First-principles data

Calculations on CrFCl2 (Immm) with TM yield a theoretical electronic band gap of 1.46 eV. With BEEF-vdW, we obtain for orthorhombic RuPt4NiSi4 (ruthenium platinum nickel silicide) (Amm2, orthorhombic) a theoretical electronic band gap of 0.00 eV. Calculations on MnFe3Ni12 (P4/mmm) (+1% uniaxial strain along [110]) with TM yield a theoretical electronic band gap of 0.00 eV. With HSE06, we obtain for orthorhombic Mn2LaSiN (Cmcm, orthorhombic) (ε_[100] = +1.5%, uniaxial) (remark: doubtful: the k-points may have missed a band edge, or a crossing of bands) a theoretical electronic band gap of 0.21 eV. Calculations on ReSTe (F-43m) (+3% biaxial strain in the (111) plane, other dimensions held) with PBEsol yield a theoretical electronic band gap of 0.00 eV. With HSEsol, we obtain for tetragonal Mn6GaGe (manganese gallium germanide) (P4/mmm, tetragonal) (under biaxial strain of +2% in the (100) plane) a theoretical electronic band gap of 0.00 eV. With r²SCAN+D3(BJ), we obtain for InGa7Se7S (P3m1) (+2% biaxial strain in the (0001) plane) a theoretical electronic band gap of 0.89 eV. With PBEsol+U, we obtain for O3-lithium chromite (NSP calculation) a theoretical electronic band gap of 0.00 eV.